With DD-PBE0 on HSE06 geometries, we obtain for a pair made of a Ge substitutional on Al and the Al vacancy in wurtzite aluminum nitride (space group P6_3mc) (charge -1, spin 1/2, about Cs symmetry, nucleus: Al with 4 N at 1.87 to 1.93 Å, 1.87 Å from the atom with the most spin, mean of 2 alike) (remark: the isotropic part lacks core polarization) a ²⁷Al Fermi contact coupling A_iso of -28.3 MHz and a b(²⁷Al) = (A∥ − A_iso)/2 of 0.94 MHz.
Calculations on a S substitutional on O in α-aluminum oxide (space group R-3c) (charge +1, spin 1/2, about C2 symmetry, nucleus: Al with 5 O at 1.77 to 2.06 Å and 1 S at 2.13 Å, 2.13 Å from the atom with the most spin, mean of 2 alike) with r2SCAN on HSE06 geometries (remark: this charge is never the stable one; the isotropic part lacks core polarization) yield a ²⁷Al Fermi contact coupling A_iso of -15.0 MHz and a b(²⁷Al) = (A∥ − A_iso)/2 of 0.04 MHz.